| Compound | System | Theory | Remark | E$_a$(D) of the defect (q = +1, 100–400 °C) [eV] | log D$_0$ (base 10, D$_0$ in cm²/s) from the Arrhenius relation D = D$_0$ exp(-E$_a$/kT), q = +1, 100 to 400 °C |
|---|---|---|---|---|---|
| H interstitial defect in a low-density amorphous InGaZnO$_4$ network (5.53 g cm⁻³) | 168-atom cell, configuration 3 | HISS + transition-state theory with r²SCAN prefactors | a learned potential made the glass; the activation energy is too high, to judge by measurements; the highest saddle's energy is only estimated | 1.43 | -2.3 |